Calculated properties

[DFT-PBE] sodium orthovanadate [#121], (100)-oriented surface, t_film = 7.5 Å: ionization potential = 5.45 eV
[PBEsol+D3(BJ)] SrCaPCl [#123], (110)-oriented surface, t_film = 12.1 Å: ionization potential = 3.42 eV
[RPBE] Si₅C₃Ge₂ [#5], (100)-oriented surface, t_film = 15.3 Å: ionization potential = 4.49 eV
[PBE+D3(BJ)] ordered AlSe₀.₅S₀.₅ [#160], nanosheet, layer number N = 1: ionization potential = 6.01 eV
[rev-vdW-DF2] AlBN₂ [#160], (112̄0)-oriented surface, t_film = 8.5 Å: ionization potential = 5.26 eV
[SCAN] diamond cubic silicon, (001)-oriented surface, H-capped slab of thickness 4.1 Å: ionization potential = 5.91 eV
[vdW-DF-cx] PbBrI [#160], nanosheet, layer number N = 1 (remark: doubtful): ionization potential = 6.89 eV
[DFT-PBE] Cs₃HBr₂ [#187], (112̄0)-oriented surface, t_film = 7.3 Å: ionization potential = 3.49 eV